When a surface O atom (bonded to H and Si, and to V of the adsorbate; donating an H bond to O; 0.1 Å below the adsorbate-free surface's top heavy atom) beside the adsorbed product of the step O-H* + VCl4 → O-VCl3* + HCl on α-cristobalite SiO2(101) with 4.9 Q³ silanols/nm² (coverage 0.61 per nm²) is calculated with PBEsol ΔSCF on r2SCAN+rVV10 geometries (remark: its lab check passed, but had no case like this; the product may have lower forms), the BE(O 1s) relative to E_vac of the surface prior to adsorption (single-line experimental calibration) is 538.89 eV and the ΔBE(O 1s) vs. the substrate peak is 0.95 eV.

When a surface O atom (bonded to 2 Hf, and to Ga of the adsorbate; 1.7 Å below the adsorbate-free surface's top heavy atom) beside intact adsorbed GaCl3 on non-crystalline HfO2 carrying 6.7 OH per nm² of surface (coverage 0.84 per nm²) is calculated with r2SCAN ΔSCF on r2SCAN+rVV10 geometries (remark: its lab check passed, but had no case like this; one small patch, and a learned potential made the glass; a bond of the surface opens), the BE(O 1s) relative to E_vac of the surface prior to adsorption (single-line experimental calibration) is 535.21 eV, the ΔBE(O 1s) vs. the substrate peak is 0.86 eV, the initial-state term of ΔEB(O 1s) relative to the substrate line is 0.67 eV and the screening component of the substrate-referenced oxygen 1s binding-energy shift is 0.19 eV.